Calculated properties

PBEsol on HSE06 geometries run on m-hafnium oxide, ruthenium-for-hafnium substitution, charge +1, spin 3/2, about C1 symmetry, nucleus: Ru with 6 O at 1.87 to 2.06 Å, part of the defect and with the most spin (remark: transition-metal guests' couplings missed their lab check; the orbital term is left out, and may be large) finished: isotropic ¹⁰¹Ru hyperfine coupling a = 43.0 MHz, axial ¹⁰¹Ru hyperfine coupling b (A∥ = a + 2b) = -2.40 MHz
DD-PBE0 on HSE06 geometries run on ZnO (zinc oxide), ruthenium-for-zinc substitution, charge +3, spin 1/2, about Cs symmetry, nucleus: Ru with 5 O at 1.77 to 2.08 Å, part of the defect and with the most spin (remark: transition-metal guests' couplings missed their lab check; the orbital term is left out, and may be large) finished: isotropic ¹⁰¹Ru hyperfine coupling a = 68.9 MHz, axial ¹⁰¹Ru hyperfine coupling b (A∥ = a + 2b) = 33.2 MHz
PBEsol on HSE06 geometries run on c-indium oxide, ruthenium-for-indium substitution, charge +2, spin 3/2, on the In site with 6 O at a mean 2.18 Å, about S6 symmetry, nucleus: Ru with 6 O at 1.96 to 1.97 Å, part of the defect and with the most spin (remark: transition-metal guests' couplings missed their lab check; the orbital term is left out, and may be large) finished: isotropic ¹⁰¹Ru hyperfine coupling a = 39.6 MHz, axial ¹⁰¹Ru hyperfine coupling b (A∥ = a + 2b) = -1.32 MHz